Calculated properties

NaLiBe<sub>2</sub>As<sub>2</sub> (space group P-3m1) / r2SCAN+rVV10 / mass per unit volume 3.25 g/cm^3 / energy relative to the most stable decomposition products 15 meV per atom / cohesive energy of the solid 3.31 eV per atom